formula  symmetry  system  theory  remark  result
Ga$_2$AlAs$_2$Sb  P3m1  uniaxial strain ε = +0.5% along [11-20]  r2SCAN  -  elastic strain energy 0.208 meV/atom; uniaxial stress (+ tensile, − compressive) 0.533 GPa
MoWO6  Amm2  +1.6% biaxial strain in the (001) plane, other dimensions held  LDA  doubtful: it includes the strain energy of another functional's geometry  elastic strain energy 16.73 meV/atom